Calculated properties

When gaseous NCl2Br⁺ (doublet, cation of: bromodichloroamine) is calculated with ωB97X-D3(BJ), the distance between the central N atom and a coordinating Cl atom is 1.641 Å, the nitrogen–bromine distance is 1.808 Å, the Br–N–Cl angle is 120 deg and the Cl–N–Cl valence angle is 119 deg.
We ran PBE0-D3(BJ) on gaseous NCl3 and found that its distance from the central N to the ligand Cl atom is 1.745 Å, its IAO partial charge of the central N atom is -0.28 e and its Q_Bader of the central N is -0.26 e.